When Sb diffusing by the vacancy mechanism in titanium carbide (Fm3̄m, #225) (on the Ti sublattice, in a pair with one Ti vacancy) is calculated with DFT (r2SCAN) (remark: not checked against measurements; a lower path may be missing; activation energies built on it missed their lab check), the E_m (3D) is 5.23 eV and the highest saddle-point energy for solute jumps, relative to the most stable solute–vacancy pair is 5.07 eV. When Ag diffusing by the vacancy mechanism in divanadium nitride (P3̄1m, #162) (substituting for V, as a complex with a vacant V site) is calculated with DFT (r2SCAN) (remark: not checked against measurements; activation energies built on it missed their lab check), the E_m (3D) is 2.88 eV and the highest saddle-point energy for solute jumps, relative to the most stable solute–vacancy pair is 1.40 eV. When In diffusing by the vacancy mechanism in zirconium carbide (Fm3̄m, #225) (on the C sublattice, in a pair with one C vacancy) is calculated with DFT (r2SCAN) (remark: not checked against measurements; activation energies built on it missed their lab check), the E_m (3D) is 3.39 eV and the highest saddle-point energy for solute jumps, relative to the most stable solute–vacancy pair is 1.86 eV. We ran hybrid DFT (HSE06) on Zn migration by the interstitial mechanism in cubic Y2O3 (Ia-3) (path: the lowest for long-range travel, charge +2) (remark: not checked against measurements) and found that its migration energy barrier is 0.85 eV, its migration volume ΔV_m = ∂E_m/∂P is -3.2 Å3, its strain derivative of the migration barrier for biaxial strain in the (001) plane (tensile positive), minimum over orientations is -9 meV/%, its strain derivative of the migration barrier for biaxial strain in the (001) plane (tensile positive), maximum over orientations is 61 meV/%, its smallest signed change in migration barrier per unit tensile strain over all orientations, uniaxial stress along [110] is -38 meV/% and its max. dE_m/dε over orientations (uniaxial stress ∥ [110], tensile ε > 0) is 78 meV/%. We ran DFT (r2SCAN) on diffusion of the interstitial O along the coincidence interface of tetragonal MoSi2(110) with Si-terminated 3C-SiC(111) (4:9 supercell match, relative rotation 0.1°, with the strain (-2% and -2.3%) applied to SiC) (remark: this method missed its lab check; an idealized interface) and found that its migration activation energy E_a,m parallel to [1̄11] is 2.03 eV, its migration energy in the plane, orthogonal to [1̄11] is 2.03 eV, its lowest activation energy for migration along the boundary minus that in the bulk is 1.17 eV and its migration barrier in the easiest direction minus the bulk's, plus the segregation energy is -3.39 eV. When Ni diffusing by the vacancy mechanism in Al₃Ru₂ (I4/mmm, #139) (on the Al sublattice, in a pair with one Al vacancy) is calculated with RPBE on r2SCAN geometries (remark: not checked against measurements; an upper bound; activation energies built on it missed their lab check), the migration barrier within the (001) plane is 0.81 eV, the upper bound on the 3D migration barrier is 2.27 eV and the highest saddle-point energy for solute jumps, relative to the most stable solute–vacancy pair is 0.35 eV. When Mn diffusing by the vacancy mechanism in ruthenium monosilicide (Pm3̄m, #221) (on the Ru sublattice, in a pair with one Ru vacancy) is calculated with optB86b-vdW on r2SCAN geometries (remark: not checked against measurements; an upper bound; sensitive to the numerical settings; activation energies built on it missed their lab check), the E_m (3D) is 4.10 eV and the highest saddle-point energy for solute jumps, relative to the most stable solute–vacancy pair is 4.10 eV. When diffusion of the pair of substitutional P and a vacancy on Al sites in bulk L12 Al3Sc is calculated with DFT (r2SCAN) (remark: not checked against measurements), the activation energy for migration is 1.29 eV. When diffusion of the N vacancy along the Σ13 (320)[001] symmetric tilt grain boundary in rock-salt TiN is calculated with DFT (r2SCAN) (remark: not checked against measurements), the migration activation energy E_a,m parallel to [001] is 2.02 eV, the migration activation energy E_a,m parallel to [23̄0] is 3.37 eV, the lowest activation energy for migration along the boundary minus that in the bulk is -1.76 eV and the migration barrier in the easiest direction minus the bulk's, plus the segregation energy is -2.12 eV. We ran RPBE on diffusion of the pair of substitutional Zr and a vacancy on Si sites along the (112)[1-10] symmetric tilt grain boundary in C11b WSi2 (remark: not checked against measurements) and found that its migration activation energy E_a,m parallel to [11̄0] is 4.01 eV, its migration activation energy E_a,m parallel to [111̄] is 4.74 eV, its lowest activation energy for migration along the boundary minus that in the bulk is 2.36 eV and its migration barrier in the easiest direction minus the bulk's, plus the segregation energy is -0.50 eV. We ran PBEsol on r2SCAN geometries on vanadium hopping between interstitial positions in hafnium diboride (P6/mmm, #191) (remark: not checked against measurements) and found that its migration barrier within the (001) plane is 1.05 eV, its E_m (3D) is 1.16 eV, its energy cost of the true interstitial over the most stable form, where it replaces a host atom on its site is 0.39 eV and its direct interstitial hopping barrier (no intermediate substitutional configuration) is 0.66 eV. When the Pt vacancy on Si-terminated I4/mmm Pt₂Si(110) (bulk-truncated surface, most stable termination) is calculated with DFT (r2SCAN) (remark: this method missed its lab check on pure metals' adatoms), the barrier height for migration along the [1̄10] direction is 0.93 eV and the effective diffusion barrier along [1̄10], formation energy plus migration barrier, stoichiometric crystal at 300 °C is 1.40 eV. When Na hopping between interstitial positions in niobium disilicide (P6₂22, #180) is calculated with optB86b-vdW on r2SCAN geometries (remark: not checked against measurements), the energy barrier for migration parallel to [001] is 0.64 eV, the E_m (3D) is 1.37 eV and the formation energy of the highest transition state for Na migration, referenced to bulk Na is 6.52 eV. We ran RPBE on r2SCAN geometries on Zn migration by the vacancy mechanism in OsAl (Pm-3m) (on Os's site, paired with a vacancy of Os) (remark: not checked against measurements; an upper bound; activation energies built on it missed their lab check) and found that its E_m (3D) is 2.89 eV and its highest saddle-point energy for solute jumps, relative to the most stable solute–vacancy pair is 1.90 eV. When Pd migration by the interstitial mechanism in zinc-blende GaAs (F-43m) (path: the lowest for long-range travel, charge 0) is calculated with DFT (PBEsol) (remark: an unconfirmed saddle), the migration energy barrier is 0.03 eV. We ran optB86b-vdW on r2SCAN geometries on Na diffusing by the vacancy mechanism in niobium diboride (P6/mmm, #191) (on the Nb sublattice, in a pair with one Nb vacancy) (remark: not checked against measurements; activation energies built on it missed their lab check) and found that its migration barrier within the (001) plane is 6.26 eV, its upper bound on the 3D migration barrier is 8.67 eV and its highest saddle-point energy for solute jumps, relative to the most stable solute–vacancy pair is 3.09 eV. When diffusion of the interstitial O along the coincidence interface of Si-terminated CoSi2(111) with Ru(0001) (domain matching at 7:13 surface unit cells, 5.2° twist, Ru carrying strains of 2% and 2%) is calculated with DFT (r2SCAN) (remark: this method missed its lab check; an idealized interface), the migration activation energy E_a,m parallel to [1̄01] is 1.65 eV, the migration activation energy E_a,m parallel to [12̄1] is 1.65 eV, the lowest activation energy for migration along the boundary minus that in the bulk is 0.50 eV and the migration barrier in the easiest direction minus the bulk's, plus the segregation energy is -0.22 eV. When diffusion of the pair of substitutional Sb and a vacancy on Si sites along the (101) twin boundary in C54 TiSi2 (axes ordered a < b < c) is calculated with DFT (r2SCAN) (remark: not checked against measurements), the migration activation energy E_a,m parallel to [010] is 2.04 eV, the migration activation energy E_a,m parallel to [1̄01] is 1.77 eV, the lowest activation energy for migration along the boundary minus that in the bulk is 0.88 eV and the migration barrier in the easiest direction minus the bulk's, plus the segregation energy is -0.29 eV. When diffusion of the pair of substitutional W and a vacancy on Al sites in bulk CsCl-type IrAl is calculated with DFT (PBEsol) (remark: not checked against measurements), the activation energy for migration is 3.97 eV. When Be diffusing by the vacancy mechanism in zirconium nitride (Fm3̄m, #225) (on the Zr sublattice, in a pair with one Zr vacancy) is calculated with PBEsol on r2SCAN geometries (remark: not checked against measurements; activation energies built on it missed their lab check), the E_m (3D) is 3.31 eV and the highest saddle-point energy for solute jumps, relative to the most stable solute–vacancy pair is 0.65 eV. When diffusion of the pair of substitutional Ti and a vacancy on Al sites in bulk θ-CuAl2 is calculated with DFT (r2SCAN) (remark: not checked against measurements), the activation energy for migration is 1.50 eV. We ran DFT (PBEsol) on vacancy-assisted diffusion of substitutional Ga on Zn sites in zincblende zinc sulfide (F4̄3m, #216) (path: the lowest for long-range travel, charge -1) (remark: not checked against measurements) and found that its migration energy barrier is 1.48 eV, its migration volume ΔV_m = ∂E_m/∂P is -3.7 Å3, its strain derivative of the migration barrier for biaxial strain in the (001) plane (tensile positive), minimum over orientations is -33 meV/%, its strain derivative of the migration barrier for biaxial strain in the (001) plane (tensile positive), maximum over orientations is 110 meV/%, its smallest signed change in migration barrier per unit tensile strain over all orientations, uniaxial stress along [110] is -17 meV/% and its max. dE_m/dε over orientations (uniaxial stress ∥ [110], tensile ε > 0) is 71 meV/%. When Ir migration by the vacancy mechanism in ZrSi2 (Cmcm) (on Zr's site, paired with a vacancy of Zr, axes c < a < b) is calculated with RPBE on r2SCAN geometries (remark: not checked against measurements; an upper bound; activation energies built on it missed their lab check), the energy barrier for migration parallel to [100] is 3.60 eV, the upper bound on the migration barrier within the (010) plane is 3.75 eV and the highest saddle-point energy for solute jumps, relative to the most stable solute–vacancy pair is 1.94 eV. When Be migration by the vacancy mechanism in Os (P63/mmc) (on Os's site, paired with a vacancy of Os) is calculated with DFT (r2SCAN) (remark: not checked against measurements), the E_m (3D) is 2.44 eV, the highest saddle-point energy for solute jumps, relative to the most stable solute–vacancy pair is 0.48 eV and the binding energy of the solute–vacancy pair (positive values mean binding) is 0.29 eV.